According to DFT (r2SCAN), platinum boride (PtB) (P-3m1) has a formation energy from the elements of -0.20 eV atom⁻¹.

At the DFT (r2SCAN) level, palladium silver sulfide (Pd6Ag5S) (Immm) shows a Pd 4d contribution to N(EF) in states per eV per Pd atom of 0.34, an Ag 4d contribution to N(EF) in states per eV per Ag atom of 0.051 and a S 3p contribution to N(EF) in states per eV per S atom of 0.70.